| compound | system | functional | remark | length of the shortest zirconium–oxygen bond [angstrom] | longest Zr-O bond distance [angstrom] |
|---|---|---|---|---|---|
| surface-hydroxylated m-ZrO₂(-111) (4.5 OH_br/nm²) | surface Zr atom (bonded to 6 O; 1.8 Å below the adsorbate-free surface's top heavy atom) beside intact adsorbed Ti(NMe2)4, surface coverage 0.75 nm⁻² | r²SCAN+rVV10 | a bond of the surface opens | 2.06 | 2.17 |